Simulation summary

Compound, Case, Theory, Remark, Initial-state part of the Si 2p3/2 shift (relative to the substrate's own line) [eV]
bare Si(100) in the p(2×2) buckled-dimer reconstruction, "surface Si atom (bonded to 3 Si, and to O of the adsorbate; 0.4 Å below the adsorbate-free surface's top heavy atom) beside intact adsorbed Cr(CO)6, surface coverage 0.85 nm⁻²", r²SCAN ΔSCF on r²SCAN+rVV10 geometries, "its lab check passed, but had no case like this", 1.00